compound	case	method	remark	Hf 4f7/2 core-level binding energy (CLBE, from the surface's pre-adsorption vacuum level, aligned to one measured peak) [eV]
fluorinated monoclinic HfO2(001), with 7.6 bridging F per nm²	surface Hf atom (bonded to 4 O and 2 F, and to Cl of the adsorbate; 1.1 Å below the adsorbate-free surface's top heavy atom) beside reacted SiCl4 (split into Cl3Si (on Hf and O) and Cl (on Hf)), coverage 0.95 per nm²	HSE06 ΔSCF on r²SCAN+rVV10 geometries	its lab check passed, but had no case like this; one of several forms of this termination; the surface is metastable, as it has a lower form; its calibration, in a metal, may not carry over; other products may be lower; less sure for a transition metal in a compound	22.70